Task: estimate the HISS result for YPd2Ga (space group Fm-3m, cubic).
Answer: calculated band gap 0.00 eV

Q: What does HSE06 give for Ta7Pt (space group I4/mmm, tetragonal) (uniaxially strained by -1% along [100])?
A: The calculated band gap is 0.00 eV.

Measurements on unstrained ZnS (phase not stated) find a band gap of 3.54 eV (298 K).
Q: What does DD-r2SCANH give for ZnS (zinc sulphide) (space group P3m1, trigonal) (+1% (10-10) biaxial strain)?
A: The calculated band gap is 3.79 eV.

Q: What does r²SCAN give for YCu2Sn (space group I4/mmm, tetragonal) (at the lattice parameters of YRh2Sn)?
A: The calculated band gap is 0.00 eV.